Compound	Space group	Case	Functional	Theoretical band gap E_g [eV]
Mo₂S₂SeTe	P3m1	biaxially strained by +1% in the (0001) plane, cell otherwise fixed	PBE0	1.32
Zr2GeSiO8	I-4	+1% biaxial strain in the (100) plane	HSE06@PBE	5.93
AlBN₂	Pm	+2.4% equibiaxial strain in (001)	HSE06@PBE	2.91
WVS3Se	P3m1	+1.6% biaxial strain in the (0001) plane	optB88-vdW	0.00
ordered Sc₀.₅In₀.₅N	R3̄m	under uniaxial strain of -1.5% in the [0001] direction	PBEsol	1.92
ordered ZnS₀.₅Se₀.₅	P3m1	pressure: 3 GPa	LDA	1.79
Ge6SSe2Te3	C2/m	-	vdW-DF-cx	0.30
As₆Ca₅Ga₂	Pbam	+2.4% equibiaxial strain in (100)	LAK	0.63